{"formula": "amorphous InGaZnO4", "case": "O atom (bonded to 2 In and 2 Zn; 2.69 Å from the defect) at an O vacancy holding two H (charge 0; as two H on metals; the missing O was bonded to 3 In and 1 Ga; nearest metals Ga at 1.7 Å, In at 2.1 Å, In at 2.3 Å, In at 2.6 Å and Zn at 3.4 Å)", "xc": "LAK on r2SCAN geometries", "remark": "such values missed their lab check; a learned potential made the glass", "¹⁷O quadrupolar coupling constant C_Q [MHz]": 3.78}
{"formula": "Mn at the coherent Σ3 (112)[1-10] twin STGB of Mo (bcc)", "case": "substitutional at Mo site, 2.74 solute atoms/nm²", "xc": "r²SCAN", "remark": "the functionals differ on the solute's moment", "magnetic moment of the Mn solute [μB]": 3.37}
{"formula": "bare Si(100), with buckled dimers (p(2×2))", "case": "S atom (bonded to 2 C) of intact adsorbed thiophene, coverage 0.85 per nm²", "xc": "r2SCAN ΔSCF on r2SCAN+rVV10 geometries", "remark": "its lab check passed, but had no case like this", "S 2p3/2 core ionization energy (relative to the vacuum level of the surface with no adsorbate, calibrated using one experimental peak) [eV]": 167.41}
{"formula": "monoclinic YAl3N4", "sg": "Cm", "case": "Ga_{Y} defect, chemically ordered alloy", "xc": "DD-RSH-CAM", "nearest-neighbour Ga–N distance, charge state +2 [Å]": 1.88, "gallium displacement from the lattice site in the +2 charge state [Å]": 0.43, "nearest-neighbour Ga–N distance, charge state +1 [Å]": 1.93, "gallium displacement from the lattice site in the +1 charge state [Å]": 0.17, "nearest-neighbour Ga–N distance, charge state 0 [Å]": 1.92, "gallium displacement from the lattice site in the 0 charge state [Å]": 0.04}
{"formula": "Cl loss from TaCl3* to give TaCl2* and Cl* on the N-terminated (10-11) facet of epsilon-TaN", "xc": "RPBE//rev-vdW-DF2", "remark": "this method puts whole depositions too far uphill; may be bound too weakly, as this method favours another spin", "reaction energy at infinite separation of the adsorbed species [eV]": -0.56}
{"formula": "SiO2 (amorphous, Si:OH = 6:1, model formula Si36O75H6)", "case": "reaction Si-OH + HF → Si-F + H2O of one molecule with one Si-OH bond, for a representative 1.61 Å bond between the Si under attack (bound to 4 O) and the leaving-group O (bound to 1 H and 1 Si, bond angle 124°)", "xc": "r2SCAN on r2SCAN+rVV10 geometries", "remark": "the same calculation in r2SCAN+rVV10 missed its lab check on reaction energies; the glass is a bond-switching model", "ΔE_rxn (vs. free molecule + empty glass, by-product removed to the gas phase, negative = favourable) [eV]": -0.33}
{"formula": "cubic Cu", "sg": "Fm-3m", "case": "unsupported 1.86-nm-thick nanosheet with (111) faces, made, slab of 9 atomic layers, ordered N adlayer (9 atoms/nm²) on the top surface, 300 K, transport along [10-1]", "xc": "PBEsol on rescaled r2SCAN geometries", "remark": "not checked against measurements", "width-normalized ballistic conductance [G₀/nm]": 19.0, "ballistic conductance per unit area [×10¹⁵ S/m²]": 0.796, "conductance per unit cross section relative to bulk in the ballistic limit": 0.673, "electrical conductivity normalized to the bulk value for the same constant relaxation time": 0.479, "ballistic conductance ratio G/G_clean (same crystallographic direction)": 0.666}
{"formula": "corundum-type Ga2O3", "case": "Mn_{Ga} defect", "xc": "HSE", "nearest-neighbour Mn–O distance, charge state -1 [Å]": 2.03, "manganese displacement from the lattice site in the -1 charge state [Å]": 0.12}
{"formula": "pristine W(110)", "case": "pentakis(dimethylamido)tantalum adsorbed on a full inhibitor layer of bis(dimethylamino)dimethylsilane (bound by SiMe2(NMe2)2 → SiC4H12N* + C2H6N*; 1.3 per nm²), less one molecule per cell,, slab cell with a surface area of 1.48 nm²", "xc": "r2SCAN+rVV10", "shortest H–W distance between the molecule and the surface (H in the molecule, W in the surface) [Å]": 2.20, "elevation of the precursor's Ta above the highest non-hydrogen atom of the undisturbed layer [Å]": 1.8, "net Bader charge of the adsorbed molecule [e]": -0.04}
{"formula": "Pt2Al3", "sg": "P-3m1", "case": "jump of one host Pt atom into a neighboring Pt vacancy, 4.23 Å jump with fractional vector 0.33, 0.67, 0.67", "xc": "RPBE + a wind-force scattering model", "remark": "the same calculation in r2SCAN missed its lab check; its sign is often wrong in transition metals; the jump passes through an intermediate minimum", "electron-wind parameter K = ρZ_wind for I ∥ jump vector, counted negative when the wind drives the atom along the electron flow [μΩ-cm]": -328}
{"formula": "titanium ad-atom on a free-standing single sheet of hexagonal BN", "xc": "r2SCAN+rVV10", "stable defect charge q (E_F = midgap) [e]": 0.00}
{"formula": "tetragonal (P42/nmc) ZrO2 with N on 3.12% of the anion sites and H on 3.12% of the anion sites", "case": "stress-free, Zr32O60N2H2 cell", "xc": "r2SCAN+rVV10", "Z*(Zr), mean [e]": 5.45, "Z*(O), mean [e]": -2.76, "Z*(H), mean [e]": -0.96, "Z*(N), mean [e]": -3.53}